First-principles data

## reaction IrF6* + Si* → IrF5* + SiF* on Si-terminated IrSi(011) (axes b < a < c) precovered with 7.6 Si per nm², in-plane cell area 1.57 nm²
optB88-vdW//rev-vdW-DF2 results
remark: the same calculation in rev-vdW-DF2 missed its lab check on clean surfaces' barriers; the surface itself rearranges; the clean surface's value is doubtful; only an estimate, as no saddle converged; it binds differently on the clean surface; the top lies below the separated reactants or products
change in apparent activation energy relative to the clean surface, both measured from the gas phase: -1.97 eV

## cubic BAs (F-43m), Ba on B's site
DD-RSH-CAM results
remark: this method missed its lab check
highest stable charge q: 1 e
lowest value of q among the stable charge states: -1 e

## gaseous TeCl(OSiMe3), name: chloro(trimethylsiloxo)tellurium
ωB97X-D3(BJ) results
q_Hirshfeld(Te): 0.32 e
q_Hirshfeld(Cl): -0.15 e
Hirshfeld charge on the OSiMe3 ligand: -0.17 e

## Ru(0001) (clean), band of the scissor of CH2 bonded to C and three Ru (one mode per cell) at the reacting site before the step ZnEt* → Zn* + Et* (earlier: ZnEt2 dissociates at its bond to Et), in-plane cell area of 1.0 nm²
r²SCAN+rVV10 results
remark: not checked against measurements
IR intensity per cell with the field normal to the surface: 0.0 km/mol